DFT results

Formula & Symmetry & System & Functional & Work function Φ [eV] \\
\hline
HfMoN2 & Pnma & (110) surface & r²SCAN & 3.64 \\
Ca₃Bi₂O(021) slab & Cmcm & - & r²SCAN & 3.91 \\